DFT results

PBEsol on HSE06 geometries gives La on the Hf site next to Lu on the Hf site in monoclinic HfO2 [P21/c, no. 14] (charge -1, spin 1/2, about C1 symmetry, nucleus: La with 7 O at 2.24 to 2.45 Å, part of the defect, 2.3 Å from the atom with the most spin) (remark: this charge is never the stable one) a ∫(ρ↑ − ρ↓) dV over the atom's Voronoi cell of 0.036 electrons.

r2SCAN+rVV10 predicts that Al,Ti-codoped t-Hf0.5Zr0.5O2 (P42/nmc) with 6.25% Al and 3.12% Ti on the cation sublattice and 1.56% of O sites vacant for charge compensation (relaxed lattice parameters and positions (zero stress), one Zr15Hf14Al2TiO63 SQS, no configurational averaging) (remark: not checked against measurements; the tetragonal cell is distorted, and is tetragonal only on average) has a Hill bulk modulus, BH of 200 GPa and a shear modulus G (VRH) of 74 GPa.

r2SCAN+rVV10 gives one adsorbed nickel atom at a step with a triangular microfacet (B type) on the (0001) surface of osmium a nearest-neighbor Os distance at the step foot of 2.38 Å, an atoms-in-molecules (Bader) charge at the step foot of 0.09 e and a magnitude of the Hirshfeld spin moment at the step's foot of 0.00 Bohr magnetons.

LAK on r2SCAN geometries gives an O atom (bonded to 2 In, 1 Ga and 1 Zn at 1.98 to 2.30 Å) in amorphous mixed oxide of indium, gallium and zinc in the atomic proportions 2:1:3 (defect-free, melt-quenched sample 3) (remark: such values missed their lab check; a learned potential made the glass) an oxygen-17 quadrupolar coupling C_Q of -2.43 MHz.

r2SCAN+rVV10 on rescaled rev-vdW-DF2 geometries predicts that substitutional W at a top-layer Si site of the Si/Ti-terminated TiSi(210) surface (axis convention b < c < a) (remark: the same calculation in rev-vdW-DF2 missed its lab check on pure metals) has a substitutional energy of W at the Si site (μ_W and μ_Si from the pure solids) of 3.78 eV and a seg. energy (ref. like site at depth 5.0 Å, negative favors this site) of 0.37 eV.

HSE06 on r2SCAN geometries gives an O atom (bonded to 4 In; 2.99 Å from the defect) at interstitial H (charge -1; as a hydroxyl; nearest metals In at 2.6 Å, In at 2.6 Å, In at 2.8 Å, In at 2.9 Å and Zn at 2.9 Å) in amorphous mixed oxide of indium, gallium and zinc in the atomic proportions 10:1:1 (remark: such values missed their lab check; a learned potential made the glass; metals trap two of the electrons, and in HSE06 such forms are almost never as stable as charge +1; includes a lasting rearrangement of the glass) an oxygen-17 quadrupolar coupling C_Q of 1.84 MHz.

HSE06 hybrid DFT gives vanadium on the Sn site in rutile SnO2 (most stable geometry for each charge state) (remark: not checked against measurements) an E(0/1−) - E_VBM of 2.79 eV, a d(ET − EV)/dp, 0/-1 level of 30 meV/GPa and a ∂(E_CBM − ε(0/-1))/∂P of 25 meV/GPa.

PBEsol ΔSCF on r2SCAN geometries gives a Ti atom (bonded to 1 O at 1.97 Å and 5 N at 2.10 to 2.15 Å; 2.0 Å from the defect's centre; in the electrode's outer plane) at an O vacancy (2.0 Å into the amorphous ZrO2 from the electrode's outer plane) in a stack of TiN(001)–amorphous ZrO2–TiN(001) junction with O added at an areal density of 5.2 nm⁻² (remark: atoms' shifts narrowly missed their lab check; one small model of the interface; includes a wider rearrangement of the stack; atoms move off their sites; the defect has rebonded away from its first site) a Ti 2p chemical shift relative to the same atom in the absence of the defect of -0.13 eV, an initial-state term of ΔEB(Ti 2p) relative to the same atom in the defect-free model of -0.17 eV and a final-state (screening) contribution to the Ti 2p binding energy shift relative to the same atom in the defect-free structure of 0.04 eV.

r2SCAN-D4//ωB97X-D3(BJ) predicts that the protolytic cleavage of a ligand from IrCl3 by (CH3)3CNH2 yielding Ir((CH3)3CNH)Cl2 and HCl in the gas phase (remark: the same calculation in ωB97M-V missed its lab check on activation energies; strong spin-orbit coupling is left out) has an enthalpy barrier at 298 K with respect to the free reactants on the triplet potential energy surface of -22.7 kJ/mol.

HSE06 hybrid DFT gives Al on Si's site next to interstitial H in beta-Si3N4 [P63/m] (net spin 0 μB at charge 0 and 1 μB at charge -1, in a metastable form at charge 0) (remark: a lower electronic state was found; one charge is never the lowest (negative U); one vibration describes it poorly; such values missed their lab check) a SHR in charge state 0, from the geometry of charge state -1 of 15, an energy of the effective phonon mode at charge 0, 1D configuration coordinate for the 0/-1 transition of 329 meV and an energy of the effective phonon mode at charge -1, 1D configuration coordinate for the 0/-1 transition of 59 meV.

BEEF-vdW on rev-vdW-DF2 geometries gives an ordered monolayer of the alcohol C18H38O (R-OH → RO* + H*, R = octadecyl, H* on a surface anion) on clean GaN(10-10) surface (2-molecule cell, 2.43 molecules/nm²) (remark: not checked against measurements) an energy change per molecule on reaction of the gas with the uncoated surface (negative if energy is released) of -3.23 eV.

r2SCAN+rVV10//rev-vdW-DF2 gives Mo(N(CH3)2)3 adsorbed on Si-terminated tetragonal MoSi2(112) precovered with 1.2 N(CH3)2 per nm² (simulation cell of 1.65 nm² in the surface plane) (remark: the same calculation in rev-vdW-DF2 missed its lab check on clean surfaces) a formation energy w.r.t. Mo(s) + CH4(g) + NH3(g) + H2(g) of 3.38 eV and an adsorption energy relative to that on the clean surface (positive = destabilized) of -0.03 eV.

harmonic transition-state theory on rev-vdW-DF2 gives O-precovered Rh(211) (7.5 × 10¹⁴ O cm⁻²): O2* → 2 O* (simulation cell of 1.07 nm² in the surface plane) (remark: this method missed its lab check on clean surfaces' barriers; the layer rearranges into a higher form than its reference, and a lower one may exist; no saddle, as the path falls straight to the products) a log10 of the reverse rate constant in s⁻¹ at 300 °C, per site at unit coverages of 0.9.

transition-state theory on RPBE with r2SCAN+rVV10's prefactor predicts that a single W adatom on bare TiC(100) (remark: the same calculation in r2SCAN+rVV10 missed its lab check on barriers) has an adatom hop rate per path along the easy diffusion direction at 25 °C of 8.8e-10 s⁻¹, an adatom hop rate per path along the easy diffusion direction at 100 °C of 2.2e-05 s⁻¹, an adatom hop rate per path along the easy diffusion direction at 250 °C of 2.3 s⁻¹ and an adatom hop rate per path along the easy diffusion direction at 400 °C of 1400 s⁻¹.

ωB97M-V//PBE0-D3(BJ) predicts that the gas-phase reaction CH2CCHCHCHCCH → CH2CCCHCHCCH + H (remark: not checked against measurements) has a ΔrH(298 K) of 359.4 kJ/mol.

DFT (PBEsol) predicts that anatase TiO2:La,Cl (1 La replacing Ti, 1 Cl replacing O, 16-formula-unit cell) (lowest-energy configuration found, zero stress, space group P1, axes of the ideal anatase cell with a ≤ b) (remark: not checked against measurements; the cell is polar, so this may be a frozen ferroelectric's response; includes local shifts around the defects) has a P_ionic from formal oxidation states of 11.8 μC cm⁻².

HSE06 ΔSCF on r2SCAN+rVV10 geometries predicts that a Cl atom (in ClH2Si; bonded to Si) of reacted SiH2Cl2 (split into ClH2Si (on P) and Cl (on In)) on clean InP(110) (adsorption density 0.68 nm⁻²) (remark: not checked against measurements; other products may be lower) has a chemical shift ΔEb of the chlorine 2p3/2 binding energy relative to chlorine bonded to silicon in SiH2Cl2 vapour of -1.58 eV.

HSE06 hybrid DFT predicts that substitutional C on an O site with added F near the amorphous HfO2/amorphous In2O3 interface (6.4 angstroms inside the In2O3 (amorphous) from interface 1) (remark: one site in one model; shallow levels aren't counted; includes a wider rearrangement of the stack; its depth differs with its charge) has a thermodynamically stable charge state for all Fermi levels in the gap of amorphous In2O3 of 5 e.

RPBE ΔSCF on r2SCAN+rVV10 geometries gives a surface Ta atom (bonded to 3 N and H, and to C and Si of the adsorbate; level with the adsorbate-free surface's top heavy atom; one of 2 alike) beside reacted SiMe3Cl (split into C2H6Si (on Ta), CH3 (on Ta) and Cl (on Ta)) on bare θ-TaN(0001), ending in Ta (coverage 1.12 per nm²) (remark: its lab check passed, but had no case like this; the surface is metastable, as it has a lower form; its calibration, in a metal, may not carry over; other products may be lower) a BE(Ta 4f7/2) relative to the Fermi edge with single-line experimental calibration of 22.69 eV.

r2SCAN+rVV10 on rev-vdW-DF2 geometries gives an ordered monolayer of the thiol C4H10S (R-SH → RS* + ½ H2, R = butyl) on bare (111)-oriented aluminum surface (2-molecule cell, 4.15 molecules/nm²) (remark: not checked against measurements; a thicker slab binds a little more weakly) an energy change per molecule on reaction of the gas with the uncoated surface (negative if energy is released) of -1.40 eV.

HSE06 hybrid DFT predicts that interstitial O near the interface of orthorhombic HfO2(100) on amorphous SiO2 (0.1 Å into the orthorhombic HfO2 from interface 1, bonded to 4 Hf at charge +1, bonded to 3 Hf at charge -2) (remark: one site in one model; the defect moves or rebonds away from this site; this method missed its lab check; includes rebonding) has a vertical charge transition level (+1 → 0, at the charge-+1 geometry) above the valence band edge of orthorhombic HfO2 of 3.41 eV, an ionic relaxation energy in charge state 0 after a vertical transition from charge state +1 of 1.76 eV and a ΔQ = (Σ mi ΔR_i²)^½ between charge states +1 and 0 of 6.3 amu^½ Å.

LAK on r2SCAN geometries gives an In atom (bonded to 5 O; 3.47 Å from the defect) at two interstitial H from a split H2 (charge 0; as one H on metal and a hydroxyl; the metals nearest to either H are Zn at 1.6 Å, Zn at 1.7 Å, In at 2.6 Å, Zn at 2.6 Å and In at 2.6 Å) in amorphous In-Zn oxide (In:Zn = 2:1) (remark: such values missed their lab check, which had only other elements; a learned potential made the glass) a ¹¹⁵In C_Q of -104 MHz.

r2SCAN meta-GGA gives Be on the Hf site in ordered Hf0.5Zr0.5O2 [P-1, no. 2] (alloy with an ordered atomic arrangement) a no. of unpaired electrons for defect charge +2 of 0.0, a no. of unpaired electrons for defect charge +1 of 1, a no. of unpaired electrons for defect charge 0 of 0.0, a no. of unpaired electrons for defect charge -1 of 1 and a no. of unpaired electrons for defect charge -2 of 0.0.

r2SCAN+rVV10 on rev-vdW-DF2 geometries gives an ordered monolayer of the thiol C6HF5S (R-SH → RS* + ½ H2, R = pentafluorophenyl) on clean NiAl(110) surface (2-molecule cell, 3.46 molecules/nm²) (remark: this kind of calculation missed its lab check; such changes were mostly too negative) a work function shift relative to the uncoated surface of 0.11 eV.